Calculated properties

polar orthorhombic (Pca21) Hf0.5Zr0.5O2 with Ba on 3.12% of the cation sites and compensating vacancies on 1.56% of the O sites, clamped to the polar phase's (111) plane at +1% biaxial strain, in its own lowest orientation, one quasi-random Zr16Hf15BaO63 cell / HSE06 on r2SCAN+rVV10 geometries (remark: not checked against measurements) / relative energy (polar Pca2_1 film = 0): 0.0 meV per formula unit
La-substituted m-phase Hf0.5Zr0.5O2 (P21/c) with a La cation fraction of 12.5% and a compensating O-vacancy fraction of 3.12%, Hf14Zr14La4O62 SQS supercell, one configuration, matched to the polar phase's (111) plane at +2% biaxial strain, own lowest-energy orientation / DFT (PBEsol) (remark: not checked against measurements; the polar phase is strongly distorted) / relative energy (polar Pca2_1 film = 0): 10.4 meV per formula unit
antipolar Pbca phase of ZrO2, epitaxially strained to the (011) plane of the polar phase at -2% biaxial strain, in its own lowest-energy orientation / HSE06 on r2SCAN+rVV10 geometries (remark: not checked against measurements) / relative energy (polar Pca2_1 film = 0): -13.3 meV per formula unit
Y-doped polar orthorhombic HfO2 (Pca2₁) with Y on 6.25% of cation sites and charge-compensating vacancies on 1.56% of O sites, Hf30Y2O63 SQS supercell, one configuration, matched to the polar phase's (111) plane at -2% biaxial strain, own lowest-energy orientation / HSE06 on r2SCAN+rVV10 geometries (remark: not checked against measurements) / relative energy (polar Pca2_1 film = 0): -0.9 meV per formula unit
Sn-doped antipolar orthorhombic Pbca HfO2 with 6.25% of the cation sites occupied by Sn, Hf30Sn2O64 SQS supercell, one configuration, matched to the polar phase's (001) plane at -2% biaxial strain, own lowest-energy orientation / r2SCAN+rVV10 (remark: not checked against measurements) / relative energy (polar Pca2_1 film = 0): -47.0 meV per formula unit
vacancy-compensated Ga-doped Hf0.5Zr0.5O2 in the antipolar Pbca structure, 12.5% Ga on cation sites, 3.12% V_O on O sites, Hf14Zr14Ga4O62 SQS supercell, one configuration, matched to the polar phase's (001) plane at +2% biaxial strain, own lowest-energy orientation / HSE06 on r2SCAN+rVV10 geometries (remark: not checked against measurements; the polar phase is strongly distorted) / relative energy (polar Pca2_1 film = 0): 51.5 meV per formula unit
monoclinic (P21/c) Hf0.5Zr0.5O2, clamped to the polar phase's (101) plane at -3% biaxial strain, in its own lowest orientation, one quasi-random Hf16Zr16O64 cell / r2SCAN+rVV10 (remark: not checked against measurements; the monoclinic phase is strongly distorted) / relative energy (polar Pca2_1 film = 0): -5.2 meV per formula unit
La-doped polar orthorhombic ZrO2 (Pca2₁) with La on 6.25% of cation sites and charge-compensating vacancies on 1.56% of O sites, Zr30La2O63 SQS supercell, one configuration, matched to the polar phase's (111) plane at +1% biaxial strain, own lowest-energy orientation / DFT (PBEsol) (remark: not checked against measurements) / relative energy (polar Pca2_1 film = 0): 0.0 meV per formula unit
polar orthorhombic (Pca21) Hf0.5Zr0.5O2 with Sr on 3.12% of the cation sites and compensating vacancies on 1.56% of the O sites, clamped to the polar phase's (111) plane at +3% biaxial strain, in its own lowest orientation, one quasi-random Zr16Hf15SrO63 cell / DFT (PBEsol) (remark: not checked against measurements) / relative energy (polar Pca2_1 film = 0): 0.0 meV per formula unit
charge-compensated Nd-doped tetragonal HfO2 (P42/nmc) with Nd on 6.25% of cation sites and vacancies on 1.56% of O sites, Hf30Nd2O63 SQS supercell, one configuration, matched to the polar phase's (111) plane at +2% biaxial strain, own lowest-energy orientation / DFT (LDA) (remark: the same calculation in r2SCAN+rVV10 missed its lab check; the tetragonal cell is distorted, and is tetragonal only on average) / relative energy (polar Pca2_1 film = 0): 4.9 meV per formula unit
ferroelectric Pca21-phase ZrO2 with uncompensated V_O (1.56% of O sites), lattice-matched to the (111) plane of the polar phase at -2% biaxial strain, in its own lowest-energy orientation, Zr32O63 supercell / DFT (r2SCAN) (remark: not checked against measurements) / relative energy (polar Pca2_1 film = 0): -0.4 meV per formula unit
vacancy-compensated Gd-doped HfO2 in the antipolar Pbca structure, 12.5% Gd on cation sites, 3.12% V_O on O sites, Hf28Gd4O62 SQS supercell, one configuration, matched to the polar phase's (111) plane at 0% biaxial strain, own lowest-energy orientation / r2SCAN+rVV10 (remark: not checked against measurements) / relative energy (polar Pca2_1 film = 0): -5.1 meV per formula unit
charge-compensated Ba-doped tetragonal HfO2 (P42/nmc) with Ba on 6.25% of cation sites and vacancies on 3.12% of O sites, Hf30Ba2O62 SQS supercell, one configuration, matched to the polar phase's (001) plane at -2% biaxial strain, own lowest-energy orientation / DFT (r2SCAN) (remark: the same calculation in r2SCAN+rVV10 missed its lab check; the tetragonal cell is distorted, and is tetragonal only on average) / relative energy (polar Pca2_1 film = 0): 9.1 meV per formula unit
Ba-substituted m-phase ZrO2 (P21/c) with a Ba cation fraction of 6.25% and a compensating O-vacancy fraction of 3.12%, Zr30Ba2O62 SQS supercell, one configuration, matched to the polar phase's (001) plane at -2% biaxial strain, own lowest-energy orientation / r2SCAN+rVV10 (remark: not checked against measurements) / relative energy (polar Pca2_1 film = 0): -5.6 meV per formula unit
Mg-doped polar orthorhombic ZrO2 (Pca2₁) with Mg on 6.25% of cation sites and charge-compensating vacancies on 3.12% of O sites, Zr30Mg2O62 SQS supercell, one configuration, matched to the polar phase's (111) plane at 0% biaxial strain, own lowest-energy orientation / HSE06 on r2SCAN+rVV10 geometries (remark: not checked against measurements) / relative energy (polar Pca2_1 film = 0): -1.2 meV per formula unit
Ba-doped polar orthorhombic Hf0.5Zr0.5O2 (Pca2₁) with Ba on 6.25% of cation sites and charge-compensating vacancies on 3.12% of O sites, Hf15Zr15Ba2O62 SQS supercell, one configuration, matched to the polar phase's (001) plane at 0% biaxial strain, own lowest-energy orientation / r2SCAN+rVV10 (remark: not checked against measurements) / relative energy (polar Pca2_1 film = 0): 0.0 meV per formula unit